Relaxed structures from a DFT study of Cr on Si's site at the 90° Shockley partial in Si (Fd-3m)

They can include metastable forms and reference structures, such as a clean host or a free molecule. Learned potentials proposed many of the starting structures, and made any amorphous part.

The defect in the dipole's cell (CrSi575, charge +2, net moment 2 μB), relaxed in r2SCAN:
576
Lattice="18.8433 -18.9121 -0.0004 21.0148 18.9121 -0.0003 0 0 15.3992" pbc="T T T"
Si 16.438 -12.999 0.039
Si 23.077 -12.995 0.045
Si 18.657 -12.211 0.035
Si 25.252 -12.163 0.039
Si 11.926 -9.853 0.026
Si 7.477 -6.654 0.048
Si 9.707 -5.788 0.044
Si 30.713 3.365 0.041
Si 30.711 5.787 0.033
Si 32.939 6.657 0.039
Si 26.257 9.062 0.001
Si 28.496 9.859 0.028
Si 15.151 12.199 0.004
Si 21.754 12.211 0.035
Si 17.334 13.007 0.029
Si 23.97 12.997 0.046
Si 21 -16.155 0.096
Si 16.53 -15.362 0.074
Si 9.697 -3.372 0.067
Si 31.772 -2.866 0.105
Si 5.067 -2.75 0.105
Si 37.869 -0.401 0.137
Si 35.324 2.743 0.075
Si 8.647 2.895 0.129
Si 4.338 3.563 0.1
Si 17.224 15.361 0.076
Si 23.867 15.357 0.087
Si 19.406 16.163 0.082
Si 2.474 0.4 0.185
Si 35.568 0.376 0.154
Si 4.733 -0.396 0.257
Si 31.265 -0.595 0.454
Si 9.091 0.617 0.532
Si 11.363 0.626 1.424
Si 29.045 -0.625 1.497
Si 15.751 -0.396 1.695
Si 26.423 -3.599 1.83
Si 13.151 -3.474 1.824
Si 19.897 -3.542 1.838
Si 28.633 -2.909 1.811
Si 15.452 -2.742 1.822
Si 22.13 -2.738 1.836
Si 22.391 -0.386 1.789
Si 18.015 0.394 1.763
Si 24.636 0.415 1.761
Si 18.29 2.745 1.819
Si 24.963 2.759 1.841
Si 11.777 2.909 1.783
Si 20.526 3.548 1.834
Si 13.992 3.596 1.802
Si 14.053 5.936 1.843
Si 15.289 -9.84 1.925
Si 21.939 -9.85 1.92
Si 28.519 -9.803 1.871
Si 17.52 -9.058 1.917
Si 24.137 -9.046 1.912
Si 30.738 -6.794 1.869
Si 17.556 -6.693 1.878
Si 24.158 -6.701 1.876
Si 13.085 -5.855 1.877
Si 19.788 -5.904 1.873
Si 26.363 -5.935 1.856
Si 27.257 3.505 1.856
Si 20.634 5.909 1.87
Si 27.333 5.879 1.893
Si 16.257 6.711 1.86
Si 22.866 6.699 1.881
Si 9.685 6.794 1.863
Si 16.276 9.06 1.894
Si 22.901 9.063 1.918
Si 11.904 9.803 1.87
Si 25.132 9.848 1.931
Si 18.476 9.854 1.911
Si 18.435 12.211 1.949
Si 17.675 -16.147 2.005
Si 19.879 -15.357 2.009
Si 13.083 -13.018 1.969
Si 19.774 -12.999 1.966
Si 15.31 -12.212 1.959
Si 21.975 -12.206 1.962
Si 10.814 -9.026 1.953
Si 10.828 -6.621 1.957
Si 32.914 -5.975 1.95
Si 6.321 -5.887 1.978
Si 32.853 -3.644 2.013
Si 6.246 -3.516 2.016
Si 34.982 -2.756 2.017
Si 8.468 -2.65 2.027
Si 31.945 2.664 2.003
Si 5.436 2.765 2.035
Si 34.168 3.522 1.996
Si 7.567 3.657 2.041
Si 7.505 5.988 1.971
Si 29.595 6.629 1.95
Si 29.61 9.035 1.953
Si 25.109 12.219 1.965
Si 20.635 13.003 1.961
Si 20.522 15.362 2.002
Si 22.725 16.151 2.014
Si 1.377 -0.404 2.086
Si 38.965 0.4 2.062
Si 34.59 -0.412 2.157
Si 5.806 0.419 2.202
Si 32.31 0.325 2.31
Si 8.086 -0.314 2.39
Si 12.378 -0.306 3.42
Si 28.047 0.319 3.485
Si 25.756 -0.397 3.634
Si 14.674 0.405 3.596
Si 25.423 -2.74 3.744
Si 12.027 -2.647 3.741
Si 19.084 -0.398 3.703
Si 21.337 0.41 3.722
Si 15 2.75 3.721
Si 17.222 3.54 3.745
Si 10.773 3.755 3.734
Si 18.634 -9.841 3.847
Si 25.222 -9.829 3.842
Si 20.85 -9.051 3.84
Si 27.42 -9.054 3.797
Si 14.167 -9.047 3.846
Si 14.198 -6.666 3.808
Si 20.883 -6.69 3.802
Si 27.423 -6.734 3.783
Si 29.642 -6.055 3.781
Si 16.451 -5.902 3.798
Si 23.098 -5.889 3.796
Si 29.649 -3.751 3.753
Si 16.553 -3.538 3.755
Si 23.203 -3.531 3.762
Si 18.813 -2.751 3.759
Si 28.397 2.664 3.757
Si 21.61 2.762 3.762
Si 23.869 3.553 3.772
Si 17.324 5.901 3.783
Si 23.972 5.916 3.807
Si 10.778 6.059 3.776
Si 12.998 6.737 3.774
Si 19.54 6.696 3.797
Si 26.224 6.685 3.822
Si 13.001 9.057 3.796
Si 19.572 9.057 3.832
Si 15.198 9.836 3.829
Si 21.787 9.848 3.845
Si 20.998 -16.154 3.941
Si 16.55 -15.349 3.926
Si 16.449 -12.988 3.889
Si 23.076 -12.995 3.894
Si 18.666 -12.204 3.886
Si 25.252 -12.163 3.888
Si 11.929 -9.846 3.877
Si 7.477 -6.654 3.898
Si 9.707 -5.787 3.894
Si 9.697 -3.372 3.917
Si 35.35 2.762 3.932
Si 30.725 3.391 3.899
Si 4.336 3.563 3.947
Si 30.716 5.804 3.887
Si 32.947 6.668 3.89
Si 26.256 9.064 3.855
Si 28.496 9.859 3.878
Si 15.167 12.172 3.87
Si 21.754 12.211 3.88
Si 17.343 13.001 3.882
Si 23.97 12.997 3.892
Si 17.238 15.355 3.93
Si 23.868 15.358 3.931
Si 19.417 16.161 3.938
Si 31.777 -2.885 3.952
Si 5.067 -2.75 3.951
Si 37.932 -0.394 4.014
Si 2.469 0.4 4.014
Si 8.646 2.893 3.979
Si 4.729 -0.396 4.095
Si 35.672 0.406 4.055
Si 31.331 -0.608 4.32
Si 9.088 0.616 4.383
Si 29.094 -0.615 5.323
Si 11.359 0.625 5.274
Si 15.75 -0.395 5.55
Si 22.44 -0.386 5.634
Si 18.013 0.396 5.621
Si 24.71 0.405 5.593
Si 11.776 2.907 5.634
Si 28.519 -9.8 5.719
Si 30.737 -6.786 5.716
Si 17.561 -6.689 5.728
Si 24.166 -6.694 5.725
Si 13.086 -5.854 5.728
Si 19.794 -5.899 5.723
Si 26.372 -5.924 5.703
Si 26.44 -3.586 5.671
Si 13.151 -3.473 5.675
Si 19.906 -3.538 5.687
Si 28.655 -2.896 5.655
Si 15.452 -2.741 5.674
Si 22.142 -2.734 5.683
Si 18.288 2.747 5.671
Si 24.983 2.753 5.687
Si 20.524 3.55 5.689
Si 27.28 3.487 5.692
Si 13.99 3.595 5.654
Si 14.052 5.935 5.696
Si 20.633 5.91 5.722
Si 27.343 5.868 5.739
Si 16.259 6.704 5.714
Si 22.865 6.701 5.734
Si 9.684 6.796 5.712
Si 11.903 9.809 5.718
Si 13.091 -13.009 5.82
Si 19.782 -12.992 5.817
Si 15.318 -12.205 5.809
Si 21.982 -12.2 5.813
Si 15.293 -9.834 5.775
Si 21.945 -9.844 5.77
Si 17.525 -9.053 5.767
Si 10.815 -9.022 5.804
Si 24.142 -9.039 5.762
Si 10.828 -6.618 5.808
Si 32.919 -5.98 5.802
Si 6.319 -5.885 5.827
Si 34.185 3.533 5.848
Si 7.503 5.988 5.82
Si 29.599 6.635 5.803
Si 16.281 9.05 5.751
Si 29.611 9.039 5.805
Si 22.899 9.066 5.769
Si 18.48 9.849 5.761
Si 25.13 9.851 5.782
Si 18.445 12.204 5.798
Si 25.106 12.222 5.815
Si 20.644 12.999 5.811
Si 17.691 -16.139 5.857
Si 19.892 -15.35 5.86
Si 32.86 -3.649 5.862
Si 6.242 -3.513 5.865
Si 34.992 -2.758 5.866
Si 8.465 -2.649 5.877
Si 1.417 -0.401 5.939
Si 39.033 0.415 5.918
Si 31.963 2.672 5.851
Si 5.432 2.765 5.884
Si 7.564 3.657 5.89
Si 20.537 15.356 5.851
Si 22.736 16.15 5.864
Si 34.628 -0.411 6.014
Si 5.794 0.418 6.05
Si 8.078 -0.314 6.239
Si 32.348 0.336 6.162
Si 12.374 -0.306 7.27
Si 28.127 0.329 7.345
Si 14.668 0.405 7.446
Si 25.817 -0.399 7.492
Si 27.425 -9.047 7.646
Si 27.431 -6.726 7.63
Si 29.651 -6.042 7.632
Si 16.455 -5.9 7.648
Si 23.105 -5.884 7.645
Si 29.663 -3.734 7.603
Si 16.558 -3.536 7.605
Si 23.215 -3.525 7.609
Si 18.821 -2.749 7.608
Si 25.44 -2.738 7.59
Si 12.025 -2.648 7.591
Si 19.105 -0.398 7.551
Si 21.372 0.406 7.567
Si 14.998 2.749 7.571
Si 28.425 2.677 7.609
Si 21.619 2.76 7.61
Si 17.22 3.54 7.597
Si 23.881 3.544 7.618
Si 10.771 3.757 7.584
Si 17.324 5.899 7.637
Si 10.777 6.062 7.626
Si 12.996 6.744 7.625
Si 19.539 6.699 7.648
Si 12.999 9.067 7.648
Si 16.456 -12.982 7.74
Si 23.078 -12.992 7.745
Si 18.672 -12.199 7.736
Si 25.254 -12.159 7.739
Si 11.932 -9.842 7.727
Si 18.639 -9.837 7.697
Si 25.226 -9.824 7.691
Si 14.17 -9.045 7.696
Si 20.854 -9.047 7.69
Si 7.475 -6.651 7.747
Si 14.2 -6.664 7.658
Si 20.889 -6.686 7.652
Si 9.706 -5.786 7.744
Si 30.726 5.807 7.738
Si 23.976 5.91 7.655
Si 26.228 6.678 7.666
Si 32.954 6.672 7.741
Si 19.573 9.059 7.685
Si 26.257 9.061 7.702
Si 15.199 9.837 7.68
Si 21.787 9.85 7.697
Si 28.494 9.864 7.727
Si 15.17 12.173 7.723
Si 21.755 12.212 7.734
Si 17.35 12.993 7.727
Si 23.971 12.999 7.745
Si 21.001 -16.152 7.796
Si 16.561 -15.343 7.777
Si 9.695 -3.371 7.766
Si 31.803 -2.885 7.809
Si 5.067 -2.749 7.805
Si 37.982 -0.393 7.846
Si 35.365 2.766 7.782
Si 8.644 2.895 7.829
Si 30.749 3.393 7.753
Si 4.338 3.565 7.8
Si 17.253 15.343 7.772
Si 23.868 15.359 7.787
Si 19.43 16.158 7.782
Si 2.473 0.402 7.882
Si 35.747 0.418 7.877
Si 4.732 -0.395 7.956
Si 31.446 -0.597 8.195
Si 9.084 0.617 8.231
Si 11.356 0.625 9.124
Si 29.169 -0.629 9.217
Si 15.749 -0.396 9.393
Si 26.446 -3.586 9.519
Si 13.15 -3.473 9.524
Si 19.912 -3.537 9.537
Si 28.663 -2.9 9.516
Si 15.451 -2.742 9.522
Si 22.153 -2.734 9.533
Si 22.467 -0.388 9.49
Si 18.012 0.395 9.46
Si 24.759 0.397 9.452
Si 18.29 2.746 9.518
Si 24.993 2.75 9.539
Si 11.774 2.908 9.483
Si 20.526 3.55 9.533
Si 27.287 3.489 9.538
Si 13.989 3.595 9.502
Si 14.052 5.935 9.544
Si 15.293 -9.835 9.625
Si 21.946 -9.844 9.621
Si 28.521 -9.793 9.57
Si 17.525 -9.054 9.617
Si 24.144 -9.037 9.612
Si 30.738 -6.768 9.574
Si 17.562 -6.688 9.578
Si 24.169 -6.692 9.575
Si 13.086 -5.854 9.578
Si 19.796 -5.899 9.572
Si 26.377 -5.923 9.552
Si 20.634 5.911 9.57
Si 27.344 5.871 9.588
Si 29.598 6.645 9.645
Si 16.258 6.706 9.565
Si 22.866 6.701 9.58
Si 9.686 6.801 9.563
Si 16.28 9.053 9.604
Si 22.901 9.065 9.618
Si 11.903 9.823 9.572
Si 25.131 9.85 9.63
Si 18.479 9.852 9.613
Si 17.685 -16.143 9.714
Si 19.888 -15.352 9.714
Si 13.092 -13.014 9.67
Si 19.779 -12.994 9.669
Si 15.318 -12.208 9.66
Si 21.981 -12.2 9.664
Si 10.815 -9.021 9.653
Si 10.828 -6.617 9.657
Si 32.924 -5.973 9.654
Si 6.32 -5.885 9.679
Si 32.857 -3.642 9.731
Si 6.244 -3.513 9.717
Si 35.007 -2.777 9.7
Si 8.466 -2.649 9.728
Si 31.981 2.633 9.695
Si 5.435 2.767 9.736
Si 34.19 3.523 9.7
Si 7.567 3.66 9.742
Si 7.506 5.992 9.671
Si 29.609 9.045 9.651
Si 18.442 12.207 9.654
Si 25.108 12.221 9.665
Si 20.641 13.001 9.664
Si 20.531 15.359 9.708
Si 22.732 16.152 9.72
Si 1.401 -0.401 9.804
Si 34.748 -0.422 9.817
Si 39.004 0.407 9.794
Si 5.8 0.42 9.905
Si 32.534 0.307 10.009
Si 8.082 -0.313 10.092
Si 12.375 -0.306 11.118
Si 28.172 0.332 11.248
Si 14.67 0.405 11.293
Si 12.026 -2.647 11.441
Si 19.093 -0.398 11.39
Si 25.838 -0.428 11.375
Si 21.352 0.408 11.397
Si 14.999 2.749 11.419
Si 17.221 3.54 11.445
Si 10.772 3.757 11.433
Si 18.634 -9.843 11.547
Si 25.232 -9.816 11.542
Si 20.851 -9.051 11.54
Si 14.168 -9.047 11.546
Si 27.432 -9.031 11.496
Si 14.199 -6.666 11.507
Si 20.887 -6.689 11.502
Si 27.441 -6.705 11.484
Si 29.659 -5.997 11.488
Si 16.453 -5.902 11.497
Si 23.105 -5.889 11.496
Si 29.707 -3.672 11.47
Si 16.556 -3.538 11.453
Si 23.216 -3.53 11.463
Si 18.818 -2.751 11.454
Si 25.452 -2.761 11.452
Cr 30.755 -0.428 11.529
Si 28.428 2.693 11.463
Si 21.617 2.761 11.455
Si 23.877 3.55 11.461
Si 17.325 5.899 11.485
Si 23.975 5.914 11.501
Si 10.778 6.062 11.475
Si 12.998 6.74 11.472
Si 19.54 6.698 11.497
Si 26.227 6.682 11.514
Si 13 9.062 11.493
Si 19.572 9.059 11.535
Si 15.196 9.841 11.533
Si 21.788 9.85 11.546
Si 21.002 -16.152 11.648
Si 16.546 -15.356 11.632
Si 16.445 -12.994 11.592
Si 23.081 -12.99 11.595
Si 18.663 -12.206 11.588
Si 25.258 -12.153 11.589
Si 11.931 -9.844 11.576
Si 7.476 -6.653 11.598
Si 9.707 -5.787 11.594
Si 9.696 -3.371 11.617
Si 31.805 -2.68 11.593
Si 35.346 2.744 11.64
Si 30.744 3.409 11.58
Si 30.72 5.818 11.573
Si 32.95 6.67 11.588
Si 26.257 9.063 11.55
Si 28.496 9.861 11.578
Si 15.163 12.179 11.578
Si 21.755 12.212 11.585
Si 17.343 12.999 11.584
Si 23.971 12.998 11.595
Si 17.236 15.351 11.632
Si 23.868 15.358 11.638
Si 19.418 16.158 11.642
Si 5.067 -2.749 11.655
Si 37.936 -0.399 11.734
Si 2.474 0.402 11.736
Si 8.646 2.895 11.679
Si 4.34 3.567 11.65
Si 4.732 -0.395 11.806
Si 35.67 0.386 11.788
Si 9.088 0.617 12.082
Si 11.36 0.626 12.974
Si 15.749 -0.396 13.242
Si 29.02 -0.588 13.307
Si 22.425 -0.388 13.315
Si 18.012 0.395 13.307
Si 24.692 0.405 13.278
Si 11.776 2.908 13.333
Si 28.519 -9.796 13.418
Si 30.734 -6.781 13.41
Si 17.555 -6.697 13.427
Si 24.162 -6.699 13.428
Si 13.085 -5.855 13.427
Si 19.789 -5.905 13.421
Si 26.37 -5.933 13.411
Si 26.438 -3.598 13.396
Si 13.151 -3.474 13.373
Si 19.902 -3.543 13.383
Si 28.654 -2.9 13.393
Si 15.451 -2.742 13.371
Si 22.14 -2.738 13.38
Si 18.289 2.746 13.367
Si 24.979 2.753 13.381
Si 20.525 3.549 13.381
Si 27.274 3.494 13.393
Si 13.991 3.595 13.352
Si 14.053 5.935 13.393
Si 20.634 5.91 13.419
Si 27.34 5.873 13.434
Si 16.259 6.705 13.414
Si 22.866 6.701 13.429
Si 9.685 6.799 13.411
Si 11.904 9.814 13.414
Si 13.062 -13.049 13.517
Si 19.777 -12.997 13.518
Si 15.294 -12.231 13.509
Si 21.978 -12.203 13.513
Si 15.282 -9.852 13.475
Si 21.942 -9.848 13.47
Si 17.515 -9.065 13.466
Si 10.814 -9.024 13.503
Si 24.14 -9.043 13.462
Si 10.828 -6.62 13.507
Si 6.32 -5.886 13.529
Si 32.895 -5.927 13.482
Si 32.812 -3.575 13.517
Si 31.89 2.59 13.525
Si 34.13 3.475 13.542
Si 7.505 5.991 13.52
Si 29.599 6.632 13.498
Si 29.61 9.036 13.503
Si 16.279 9.052 13.452
Si 22.901 9.066 13.467
Si 25.131 9.849 13.479
Si 18.478 9.853 13.464
Si 18.439 12.209 13.505
Si 25.108 12.22 13.515
Si 20.64 13 13.515
Si 17.683 -16.146 13.563
Si 19.886 -15.354 13.563
Si 6.244 -3.514 13.567
Si 34.972 -2.751 13.556
Si 8.467 -2.649 13.578
Si 34.43 -0.438 13.645
Si 31.984 0.174 13.648
Si 39.006 0.406 13.647
Si 5.436 2.766 13.586
Si 7.567 3.659 13.591
Si 20.528 15.357 13.558
Si 22.73 16.15 13.569
Si 1.402 -0.403 13.654
Si 5.801 0.419 13.755
Si 8.083 -0.313 13.942
Si 12.378 -0.306 14.968
Si 14.673 0.404 15.144
Si 27.915 0.357 15.139
Si 19.09 -0.399 15.24
Si 25.672 -0.403 15.223
Si 21.347 0.408 15.249
Si 27.421 -9.056 15.348
Si 27.424 -6.738 15.337
Si 29.645 -6.067 15.334
Si 16.45 -5.904 15.346
Si 23.091 -5.895 15.346
Si 29.657 -3.767 15.324
Si 16.554 -3.539 15.302
Si 23.191 -3.539 15.314
Si 18.816 -2.752 15.304
Si 25.409 -2.753 15.303
Si 12.027 -2.648 15.29
Si 15 2.749 15.269
Si 28.371 2.683 15.329
Si 21.613 2.761 15.304
Si 17.222 3.539 15.295
Si 23.873 3.55 15.311
Si 10.774 3.757 15.283
Si 17.325 5.898 15.335
Si 10.778 6.062 15.324
Si 12.998 6.742 15.321
Si 19.54 6.697 15.347
Si 12.999 9.063 15.341
Si 18.629 -9.848 15.396
Si 25.222 -9.83 15.392
Si 14.164 -9.052 15.395
Si 20.845 -9.056 15.389
Si 14.196 -6.669 15.356
Si 20.877 -6.696 15.352
Si 23.974 5.913 15.35
Si 26.226 6.682 15.365
Si 19.572 9.058 15.384
Si 21.788 9.849 15.396
Si 15.191 9.856 15.371
